DFT results

DFT (LDA) run on KTlHgSnTe4 [I222] (remark: doubtful: it includes the strain energy of another functional's geometry) finished: formation energy referenced to the I-42m phases of Tl2HgSnTe4 and K2HgSnTe4 = -6.089 meV/atom